Calculated properties

crystal  symmetry  system  theory  remark  result
ordered Hf<sub>0.5</sub>Zr<sub>0.5</sub>O<sub>2</sub>  Pc  substitutional chromium impurity at the hafnium site (CrHf), polar orthorhombic phase, Hf and Zr in alternate (001) planes, charge 0, spin 1, about C1 symmetry, nucleus: O with 1 Cr at 1.87 Å and 2 Zr at 2.08 to 2.21 Å, 1.87 Å from the atom with the most spin  r²SCAN on HSE06 geometries  in a test radical the isotropic part was over 25% off the all-electron value  ¹⁷O isotropic hyperfine coupling constant 2.05 MHz; axial component of the ¹⁷O hyperfine tensor, (A∥ − A<sub>iso</sub>)/2 -4.11 MHz
breaking of the Si-N bond of the SiN_x model cluster Si(OH)<sub>3</sub>-N(SiH<sub>3</sub>)<sub>2</sub> by the H<sub>3</sub>PO<sub>4</sub>/H<sub>3</sub>O⁺ pair in water  -  associative reaction path, 1 M etchant as a preformed complex, 3 added explicit waters  ωB97M-V/SMD//B3LYP-D4  this method missed its lab check  ΔE<sub>elec</sub> of TS1 (Si-O formation) vs. separated reactants -22.3 kJ mol⁻¹
ordered Ga<sub>0.25</sub>Al<sub>0.75</sub>P  P-43m  substitutional lithium impurity at the gallium site (LiGa), ordered phase of the alloy  DFT (r2SCAN)  the spin is unsure; this charge state isn't settled  m<sub>loc</sub>(Li), q = 0, PAW-sphere projection 0.04 Bohr magnetons
α-germanium  -  vacancy–oxygen complex (Vac<sub>Ge</sub>–O<sub>i</sub>), total magnetic moment 1 μB for q = -1 and 0 μB for q = -2  DFT (r2SCAN)  such barriers missed their lab check, and real ones can be far lower  classical electron capture barrier at charge -1 from the configuration coordinate diagram 0.02 eV; nonradiative electron capture barrier in the Marcus approximation, charge state -1 before capture 0.02 eV; non-radiative hole-capture barrier by Marcus theory, starting from charge state -2 0.24 eV
hydroxylated monoclinic HfO2(001), with 7.6 bridging OH per nm², after adding 7.6 HF per nm²  -  one impact of a neutral 25 eV Ar atom, incident along the normal, aimed at a point 0.1 Å from the highest Hf atom, on a line that passes 0.70 Å from F at the top and 1.99 Å from H at the top, slab at 0 K, at the moment of the greatest force on the projectile  DFT (r2SCAN)  not checked against measurements; one trajectory, not a mean  E<sub>pot</sub> − E<sub>pot</sub>(slab at rest, projectile at ∞) 7.50 eV
the reaction MoO2I2* → MoOI2* + O* on Mo(321) precovered with 5.4 Si per nm²  -  1.11 nm² cell  harmonic transition-state theory on optB88-vdW//rev-vdW-DF2  the same calculation in rev-vdW-DF2 missed its lab check on clean surfaces' barriers; it may split as it lands; may be too fast, as any rise to the separated fragments isn't counted  decadic logarithm of the forward rate coefficient in s⁻¹ at 200 °C 9.4; decadic logarithm of the forward rate coefficient in s⁻¹ at 300 °C 10.0; decadic logarithm of the forward rate coefficient in s⁻¹ at 400 °C 10.4
ligand-exchange pathway from TiF<sub>4</sub> + In(CH<sub>3</sub>)<sub>3</sub> to Ti(CH<sub>3</sub>)F<sub>3</sub> + In(CH<sub>3</sub>)<sub>2</sub>F in the gas phase  -  -  ωB97M-V//ωB97X-D3(BJ)  -  Eckart tunneling coefficient of the highest-lying transition state at 100 °C 1; Eckart tunneling coefficient of the highest-lying transition state at 200 °C 1; Eckart tunneling coefficient of the highest-lying transition state at 300 °C 1; Eckart tunneling coefficient of the highest-lying transition state at 400 °C 1
ordered GeSe<sub>0.75</sub>S<sub>0.25</sub>  P-1  silver at an interstitial site (Ag<sub>i</sub>), ordered phase of the alloy  r²SCAN+rVV10 with HSE06 band edges  a lower state may be missing; less sure for a partly filled d or f shell  (-1/+1) transition level above the valence band 0.95 eV; (-1/+1) transition level below the conduction band 0.50 eV